First-principles data

r2SCAN predicts that TaNi6Al (P63/mmc) has a total magnetic moment per atom of 0.0 μB per atom. r2SCAN gives K2FeO3 (P21/c) a total magnetic moment per atom of 0.0 μB per atom. r2SCAN gives CsSrCrUO6 (F-43m) a total magnetic moment per atom of 0.0 μB per atom. r2SCAN+rVV10 gives fergusonite YNbO4 (C2/c) a total magnetic moment per atom of 0.0 μB per atom. r2SCAN+rVV10 predicts that PdPt₂S₆ (P3̄1m) has a total magnetic moment per atom of 0.0 μB per atom. r2SCAN predicts that strontium nitride iodide (R3̄m) has a total magnetic moment per atom of 0.0 μB per atom. r2SCAN+rVV10 gives Ag₃Lu₃Se₈Sn₂ (R3̄m) a total magnetic moment per atom of 0.0 μB per atom. HSE06 predicts that Ba₁₀Li₆O₂₈W₅ (I4̄) has a total magnetic moment per atom of 0.0 μB per atom.